DFT results

We ran PBEsol on ZnMg$_{2}$S$_{2}$Se in Cmc2$_{1}$, No. 36 and found that its hole mass (harmonic mean over directions) is 0.579 m_e, its shear modulus (Hill average) is 20.11 GPa, its Young's modulus (Hill average) is 54.30 GPa, its Poisson's ratio (Hill average) is 0.350, its longitudinal speed of sound in a polycrystal is 5.252 km/s and its transverse speed of sound in a polycrystal is 2.523 km/s. When Rh$_{3}$InNa$_{4}$Se$_{8}$ in R$\bar{3}$m, No. 166 is calculated with rev-vdW-DF2, the hole mass (harmonic mean over directions) is 0.679 m_e. When Cs$_{2}$GeBrCl$_{4}$I in I4mm, No. 107 is calculated with AM05, the hole mass (harmonic mean over directions) is 1.173 m_e. We ran r²SCAN+rVV10 on LaPbSbO6 in P312 (remark: doubtful) and found that its hole mass (harmonic mean over directions) is 3.441 m_e. When Al$_{5}$PSb$_{4}$ in R3m, No. 160 is calculated with PBEsol (remark: doubtful: the gap is so narrow that the bands may be inverted), the hole mass (harmonic mean over directions) is 0.196 m_e. When Cd$_{2}$BaCs$_{2}$S$_{4}$ in C2/m, No. 12 is calculated with r2SCAN (remark: doubtful), the hole mass (harmonic mean over directions) is 1.671 m_e. When Zn2AgF5 in Cmcm is calculated with r2SCAN (remark: doubtful), the hole mass (harmonic mean over directions) is 4.177 m_e. We ran LDA on Ba3AsPS8 in P3m1 (remark: doubtful) and found that its hole mass (harmonic mean over directions) is 0.614 m_e. When TlMoOI$_{4}$ in C2, No. 5 is calculated with TASK (remark: not the ground state), the hole mass (harmonic mean over directions) is 0.703 m_e and the largest spin moment on one atom is 1.021 μB. When YLa$_{7}$O$_{12}$ in Pm, No. 6 is calculated with r2SCAN, the hole mass (harmonic mean over directions) is 3.335 m_e and the energy of mixing from Y2O3 and La2O3 in the Pnma structure is 23.32 meV/atom. We ran r2SCAN on HfSi$_{3}$Ge$_{3}$C$_{7}$ in Cm, No. 8 (remark: doubtful) and found that its hole mass (harmonic mean over directions) is 0.564 m_e. We ran TASK on PtS2Cl2 in C2/m (remark: doubtful) and found that its hole mass (harmonic mean over directions) is 0.416 m_e. When TaLuN$_{2}$O in Fmmm, No. 69 is calculated with r2SCAN, the hole mass (harmonic mean over directions) is 0.342 m_e and the median energy of the optical transitions is 5.018 eV. When In$_{4}$RbI$_{5}$ in I4/m, No. 87 is calculated with TASK, the hole mass (harmonic mean over directions) is 0.594 m_e. When Ge$_{4}$SSe$_{3}$ in Cmc2$_{1}$, No. 36 is calculated with LDA, the hole mass (harmonic mean over directions) is 0.436 m_e. When a sheet of PbGeI4 in C2/m (3 layers) is calculated with rVV10 (remark: doubtful), the hole mass (harmonic mean over directions) is 1.769 m_e.